[HSE06 (partly with r²SCAN force constants) + T-matrix and Boltzmann transport] wurtzite GaN in P63mc, In on Ga's site, neutral, 1e20 defects/cm³ (remark: the same calculation in r2SCAN missed its lab check): ⟨τph-def⁻¹⟩ at 1 THz = 0.035 ns⁻¹, ⟨τph-def⁻¹⟩ at 1.5 THz = 0.22 ns⁻¹, ⟨τph-def⁻¹⟩ at 2 THz = 0.97 ns⁻¹, ⟨τph-def⁻¹⟩ at 3 THz = 17 ns⁻¹, ⟨τph-def⁻¹⟩ at 4 THz = 94 ns⁻¹, ⟨τph-def⁻¹⟩ at 6 THz = 28 ns⁻¹
[rev-vdW-DF2] PF2 adsorbed on Si-terminated MnP-type RhSi(011) (axes b < a < c): shortest P–Rh bond length between adsorbate and surface = 2.23 angstrom, adsorbate F–P bond length = 1.60 angstrom
[scalar-relativistic Hartree-Fock] isolated system of one neutral sodium atom and one neutral palladium atom, lowest-lying state found, measured from the free-atom dissociation limit (remark: not checked against measurements): V(r = 1.1 Å) = 55.43 eV, V(r = 1.2 Å) = 35.72 eV, V(r = 1.3 Å) = 22.88 eV, V(r = 1.4 Å) = 14.85 eV, V(r = 1.5 Å) = 9.813 eV, V(r = 1.6 Å) = 6.545 eV
[harmonic transition-state theory on r²SCAN+rVV10//rev-vdW-DF2] reaction ScCp3* → Sc(cyclo[CCHCHCHCH])Cp2* + H* on Al/Sc-terminated Al3Sc(111) (remark: the same calculation in rev-vdW-DF2 missed its lab check on barriers; the surface itself rearranges; a lower path, on which other bonds change too, may exist): log10 kb (s⁻¹ per site, unit coverages) at 300 °C = -3.9